Calculated properties

crystal  space group  system  theory  work function [eV]
Zr2TiIr2In3(0 1 0) slab  Amm2  d_slab = 12.9 Å  DFT (PBEsol)  3.97
Mn2Ga5(1 0 0) slab  P4/mbm  d_slab = 8.7 Å  HISS  4.04
Hf2MoPd(1 1 0) slab  Fm-3m  d_slab = 11.5 Å  r2SCAN meta-GGA  4.26
V8Cr(1 0 1) slab  I4/mmm  d_slab = 8.4 Å  r2SCAN meta-GGA  3.81